Computed values

1. lithium calcium nitride LiCaN (Pnma): r2SCAN average on-site force constant of Li 85 N/m, average on-site force constant of Ca 129 N/m, average on-site force constant of N 121 N/m
2. rhenium silicide Re4Si7 (Cm), p-type carriers: r²SCAN + SOC (remark: The undoped crystal's own electrons and holes change the coefficient by 10 μV/K or more up to 10¹⁹ per cm³ at 300 K, up to 10²⁰ at 600 K and up to 10²⁰ at 900 K, and the second set's often at heavier doping and lower temperature too. Those values, of which some even have their sign reversed, hang on the overlap, and on giving electrons and holes the same relaxation time. HSE06 gives these bands a gap of 0.25 eV) thermopower at 600 K for a doping level of 1e+18 cm⁻³ 4 uV/K, thermopower at 600 K for a doping level of 1e+19 cm⁻³ 14 uV/K, thermopower at 600 K for a doping level of 1e+20 cm⁻³ 79 uV/K, thermopower at 600 K for a doping level of 1e+21 cm⁻³ 41 uV/K
3. calcium bismuth arsenide Ca3BiAs (Pmmn), p-type carriers: HSE06 + SOC maximum S²σ/τ at room temperature 5.4 ×10¹⁰ W/(m K² s), maximum S²σ/τ at 600 K 10 ×10¹⁰ W/(m K² s), maximum S²σ/τ at 900 K 16 ×10¹⁰ W/(m K² s)
4. LaCoPO (lanthanum cobalt oxyphosphide) (P4/nmm): PBEsol 300 K current-weighted mean free path of conduction electrons 11 nm
5. Ca5TiN4F2 (Amm2): r2SCAN max. EO coefficient rij 4.71 pm/V, max. electro-optic FOM (n³r) 47.9 pm/V, maximum electro-optic figure of merit n³r/ε (ε along the field) 4.14 pm/V
6. potassium beryllium arsenide K4BeAs2 (R-3m): r²SCAN+rVV10 one-dimensional rms displacement of K atoms at 298 K 0.179 Å, one-dimensional rms displacement of Be atoms at 298 K 0.139 Å, one-dimensional rms displacement of As atoms at 298 K 0.153 Å
7. ErBi2O4Cl (P4/mmm), T/K = 300: r2SCAN phonon frequency below which 50% of the heat is carried 61 1/cm, phonon frequency below which 90% of the heat is carried 313 1/cm
8. Gd3SbO7 (Cmcm), T/K = 300: r2SCAN lattice thermal conductivity (kL) 2.0 W/mK, lattice thermal conductivity κl in the absence of isotopic disorder 2.0 W/mK, lattice thermal conductivity including grain-boundary scattering (100 nm grains) 1.7 W/mK, lattice thermal diffusivity (D_lat) 0.84 mm²/s, heat capacity at constant volume (Cv) 2.41 MJ/(m³ K), Cv-weighted anharmonic phonon linewidth as % of frequency 7.1
9. CdGaON (Pca21): r2SCAN large-polaron binding energy for holes 97 meV, electron Fröhlich polaron binding energy 31 meV
10. CdIn4P4Se (R3m), conduction electrons: r²SCAN + SOC thermopower at 900 K for a doping level of 1e+18 cm⁻³ -331 uV/K, thermopower at 900 K for a doping level of 1e+19 cm⁻³ -157 uV/K
11. potassium aluminum telluride KAlTe2 (I4/mcm), p-type carriers: r²SCAN + SOC thermopower at room temperature for a doping level of 1e+18 cm⁻³ 574 uV/K, thermopower at room temperature for a doping level of 1e+19 cm⁻³ 379 uV/K, thermopower at room temperature for a doping level of 1e+20 cm⁻³ 198 uV/K, thermopower at room temperature for a doping level of 1e+21 cm⁻³ 57 uV/K
12. K6InTe4Cl (P63mc): r2SCAN NLO coefficient d_powder 5.50 pm/V, max. d_SHG (all polarizations parallel) 13.5 pm/V, Miller coefficient 0.217 pm/V
13. Pb2Bi2Se5 (P-3m1), electrons: r²SCAN + SOC (remark: The undoped crystal's own electrons and holes change the coefficient by 10 μV/K or more up to 10¹⁹ per cm³ at 600 K and up to 10¹⁹ at 900 K, and the second set's often at heavier doping and lower temperature too. Those values, of which some even have their sign reversed, hang on the gap, and on giving electrons and holes the same relaxation time. r2SCAN usually makes a gap too narrow. HSE06 gives these bands a gap of 0.30 eV) maximum S²σ/τ at room temperature 1.5 ×10¹⁰ W/(m K² s), maximum S²σ/τ at 600 K 10 ×10¹⁰ W/(m K² s), maximum S²σ/τ at 900 K 26 ×10¹⁰ W/(m K² s)
14. Li2BeSiO4 (lithium beryllium silicate) (Pc), T/K = 300: r2SCAN median free path ℓ of the phonons that carry heat 81 nm, median vg (heat carriers) 5.0 km s⁻¹, median lifetime of the phonons responsible for heat conduction 15 ps
15. orthorhombic dibarium diphosphate: r2SCAN linear strain along a (%) per 1% increase in volume 0.27, per cent change in b-axis length for a unit-cell volume change of 1 per cent 0.33, percent expansion of the c axis for 1% volume expansion 0.40
16. copper tantalum fluoride CuTa2F12 (P-1): HSE06 electronic dielectric constant 2.27, refractive index 1.51, n_max − n_min 0.022, R (below Eg) 0.041, αe 13.9 Å³ per formula unit
17. barium zinc phosphide Ba2ZnP2 (Ibam): r²SCAN+rVV10 ΔE_hull 0.0 meV atom⁻¹, atomization energy per atom 3.76 eV atom⁻¹, calculated density 4.73 g/cm³
18. KErS2 (R-3m), at 600 K: r²SCAN+rVV10 frequency ω at which the normalized cumulative κL of 100 nm grains reaches 50% 72 1/cm, frequency ω at which the normalized cumulative κL of 100 nm grains reaches 90% 133 1/cm
19. perovskite holmium chromite: r²SCAN+U V/N 10.8 Å³ per atom
20. CoO(SO4) (C2/c): HSE06 electronic dielectric constant 9.90, refractive index 3.15, n_max − n_min 2.636, R (below Eg) 0.268, αe 14.3 Å³ per formula unit
21. Ca3Ag(CO3)4 (C2): r2SCAN (remark: has imaginary modes; without LO-TO splitting) ω_max(Γ) 1488 1/cm
22. Ag2CdSiTe2Se2 (Fmm2): HSE06 + SOC σ/τ at zero doping and T = 600 K 0.00064 ×10¹⁸ per Ω m s, σ/τ at zero doping and T = 900 K 0.023 ×10¹⁸ per Ω m s
23. Zn2SnSiN4 (I-4): r2SCAN ΔE_hull 26 meV atom⁻¹, atomization energy per atom 4.25 eV atom⁻¹, calculated density 5.89 g/cm³, energy of formation including the spin-orbit interaction -0.500 eV atom⁻¹
24. cobalt gold oxide CoAuO2 (R-3m): r²SCAN+U wavenumber of the most intense infrared band 603 1/cm, integrated IR intensity (strongest peak) 1248 km/mol, total IR intensity 1481 km/mol, largest ωLO among the polar modes 699 1/cm